Simulation summary

crystal & space group & method & result \\
\hline
Cr(NH3)4ICl2 & C2/m, No. 12 & r2SCAN+U+rVV10 & average net Bader charge per Cr atom 1.75 e; average net Bader charge per N atom -1.18 e; average net Bader charge per H atom 0.42 e; average net Bader charge per I atom -0.71 e; average net Bader charge per Cl atom -0.70 e \\
Ca4InGe3 & Pmm2, No. 25 & r2SCAN & average net Bader charge per Ca atom 1.36 e; average net Bader charge per In atom -1.14 e; average net Bader charge per Ge atom -1.43 e \\
Sr3YbMn2O8 & Amm2, No. 38 & r2SCAN+U & average net Bader charge per Sr atom 1.59 e; average net Bader charge per Yb atom 2.00 e; average net Bader charge per Mn atom 1.92 e; average net Bader charge per O atom -1.32 e \\
ilmenite-type NiMnO3 & R-3, No. 148 & r2SCAN+U & average net Bader charge per Ni atom 1.37 e; average net Bader charge per Mn atom 2.00 e; average net Bader charge per O atom -1.12 e \\
Rh2PdZn4 & I4/mmm, No. 139 & r2SCAN & average net Bader charge per Rh atom -0.60 e; average net Bader charge per Pd atom -0.51 e; average net Bader charge per Zn atom 0.43 e \\
BaRh2(P2O7)2 & P-1, No. 2 & r2SCAN & average net Bader charge per Ba atom 1.71 e; average net Bader charge per Rh atom 1.57 e; average net Bader charge per P atom 3.87 e; average net Bader charge per O atom -1.45 e \\
NaLiTeS3 & P21/m, No. 11 & r2SCAN & average net Bader charge per Na atom 0.86 e; average net Bader charge per Li atom 0.88 e; average net Bader charge per Te atom 1.28 e; average net Bader charge per S atom -1.01 e \\
MgV6Ge6 & P6/mmm, No. 191 & r2SCAN & average net Bader charge per Mg atom 1.65 e; average net Bader charge per V atom 0.71 e; average net Bader charge per Ge atom -0.98 e \\